Calculated properties

* O at an interstitial site in amorphous Ga-Zn oxide (Ga:Zn = 5:1 at. ratio), peroxide configuration when the defect charge is 0, one O coordinated to Ga at 1.94 and 2.03 Å, the other to Ga at 1.91 and 2.08 Å, Fermi energy at the conduction band edge, relative to ½O2: HSE06 (remark: a learned potential made the glass; not checked against measurements, and a related check on crystals missed; a single hole may be bound too weakly; one site in one model; a lower form of another sort isn't counted) formation energy (charge -1) -0.11 eV
* amorphous In-Ga-Zn-O (In:Ga:Zn = 2:1:1), In atom (bonded to 4 O and 1 H; to 6 O without the defect; 2.10 Å from the defect) at an O vacancy holding one H (charge +1; as H on metal; the missing O was bonded to 2 In and 1 Ga; nearest metals In at 2.1 Å, In at 2.4 Å, Zn at 2.6 Å, Ga at 2.7 Å and Zn at 3.1 Å): HSE06 on r2SCAN geometries (remark: such values missed their lab check, which had only other elements; a learned potential made the glass) quadrupole coupling C_Q of ¹¹⁵In -218 MHz
* amorphous InGaZnO4 with a low mass density of 5.53 g cm⁻³, O atom (neighbours Zn at 1.93 Å (which has 4 O), In at 2.05 Å (4 O), In at 2.21 Å (5 O), In at 2.59 Å (5 O); 3.42 Å from the defect) at an O vacancy holding one H (charge +1; as H on metal; the missing O was bonded to 2 In and 1 Ga; nearest metals In at 2.1 Å, In at 2.2 Å, Ga at 2.9 Å, Zn at 3.8 Å and Zn at 4.1 Å): r2SCAN (remark: not checked against measurements; a learned potential made the glass; without the cell's charged background, about 0.2 eV higher per unit of positive charge; with the core hole its sign may differ) initial-state O 1s binding-energy shift (relative to its element's mean in the defect-free film) -0.07 eV, initial-state O 1s binding-energy shift (relative to the same atom without the defect) 0.19 eV
* wolfram (W) in Im-3m, #229, substitutional Sb (W site) at the mixed-character 1/2⟨111⟩ dislocation with 71° between line and Burgers vector, b = 1/2⟨111⟩, line direction ⟨111⟩, slip plane (110), defect spacing of 8.2 Å along the line: PBEsol distance from Sb to its nearest atom (at the core) 2.73 Å, Löwdin charge of Sb (at the core) 0.05 e, distance of its best site from the core's centre 2.3 Å, excess Voronoi volume of its best site in the clean core 13.0 %
* α-quartz silicon(IV) oxide, interstitial Si (Si_i), charge +2, C1 symmetry, local vibrational mode: the 3rd highest of 3 found about its light atoms, mostly of atoms other than the defect's Si, in a phonon gap: r2SCAN (remark: its lab check passed, but had no case like this; further local modes may be missing) isotope shift of the harmonic wavenumber (¹⁸O in place of ¹⁶O at an O 2.00 Å from the defect's Si) -29.3 cm-1
* Si4O5N2 layer on the (001) surface of silicon, Si atom (bonded to 4 O at 1.59 to 1.78 Å; 1.7 Å from the defect's centre; 4.7 Å into the amorphous Si4O5N2 from the interface) at an N vacancy (charge +1; 3.7 Å into the amorphous Si4O5N2 from the interface) in a stack: PBEsol ΔSCF on HSE06 geometries (remark: atoms' shifts narrowly missed their lab check; one small model of the interface; atoms move off their sites; a final state kept from drawing electrons into an empty level; the frozen core made Si's shifts 12% too large in test molecules) core-level Si 2p binding-energy shift (relative to the same atom without the defect) 1.61 eV, initial-state part of the Si 2p shift (relative to the same atom without the defect) 1.60 eV, final-state (screening) part of the Si 2p shift (relative to the same atom without the defect) 0.01 eV
* HfO2 (Pca2₁), (001) film, biaxial strain ε = +2%, uniform switching, tetragonal pathway: r2SCAN (remark: not checked against measurements; the tetragonal structure is no minimum here, so the path may pass by others) switching barrier 82.1 meV per formula unit, spontaneous polarization (half the charge switched along c) 43.9 μC/cm²
* Rh(211) with adsorbed cyclo-CH2CH2CH2CHCH: detailed balance with unit sticking on rev-vdW-DF2 (remark: this method missed its lab check on binding energies) log10 of the desorption rate constant in s⁻¹ (200 °C) -2.3, log10 of the desorption rate constant in s⁻¹ (300 °C) 1.1, log10 of the desorption rate constant in s⁻¹ (400 °C) 3.4